DFT results

| Compound | Space group | Case | Method | Result |
|---|---|---|---|---|
| Mg2Pt6B | P4/mmm | interstitial Ne | r²SCAN | binding energy of one added Ne atom -2.89 eV; volume that one added Ne atom takes up 13.5 Å³; change of the cell's net moment with one Ne atom added 0.00 μB |
| C38-type MnAlGe | - | (1 1 1) surface | r²SCAN | work function 4.45 eV |
| Sr3CaHf4O12 | P4/mmm | (001) surface | r²SCAN | surface energy 1.21 J/m² |
| CdAl2O4 | R-3 | - | r²SCAN | density 4.09 g/cm³; energy above competing phases 14 meV/atom; cohesive energy 5.51 eV/atom |